Crystal & Space group & Case & Method & Remark & Result & experimental value \\
\hline
MoSi2-type Zr$_{2}$Pd & - & - & PBEsol & - & density of states within about 0.2 eV of the Fermi level 0.674 states/eV per atom; mean Fermi velocity 4.256 10⁵ m/s & - \\
Sn3GeO8 & P2/m & neutral O vacancy (site 1 of 4), 24-atom cell, from the pure elements & LAK & doubtful: it includes the strain energy of another functional's geometry & defect formation energy 4.87 eV & - \\
ZnO & - & (11$\bar{2}$0)-oriented surface, 9.9 Å film & PBE & - & ionization energy 6.10 eV & ZnO (P63mc): ionisation energy 7.47 eV \\
Rb3TlGa4Se4Te4 & C222 & - & LDA & doubtful: it includes the strain energy of another functional's geometry & energy of formation -0.70 eV/atom & - \\